DFT results

Within r2SCAN+rVV10, Pnma YAlO3(001) on Pnma GeSe(001) is found to have an ideal work of separation of 0.692 J m⁻², a shortest distance across the interface of 1.89 Å and an interface dipole (ID) of -0.170 eV.
Pm-3m Pd3Sn(100)/Fm-3m Cu(100), fit 4 was studied in r2SCAN+rVV10, where its ideal work of separation equals 3.41 J m⁻², its shortest distance across the interface equals 2.39 Å and its work function difference (Pd3Sn minus Cu) equals 0.440 eV.